Simulation summary

formula & case & method & remark & binding energy E$_{b}$ of the carbon 1s level with respect to the vacuum level of the surface without adsorbates (calibrated to one measured line) [eV] \\
\hline
SiO$_{2}$(101) (α-cristobalite, single SiOH: 4.9 nm⁻²) & C atom (in C10H29N4Ta; bonded to 3 H and N; one of 6 alike) of reacted Ta(NtBu)(NMe2)3 (turned into C10H29N4Ta (with H2 from the slab, on O)), coverage = 0.61/nm2 & HSE06 ΔSCF on r2SCAN+rVV10 geometries & its lab check passed, but had no case like this; other products may be lower & 291.63 \\